[r2SCAN+rVV10] bixbyite In2O3 [Ia-3] (remark: doubtful: it includes the strain energy of another functional's geometry): heat of formation = -1.9 eV per atom; vs experiment: formation enthalpy -925.79 kJ/mol, or -1.919 eV/atom (cubic, 298.15 K)
[r2SCAN+D3(BJ)] VTe5 [Cmcm], ultrathin sheet, number of layers: 1: heat of formation = -0.1 eV per atom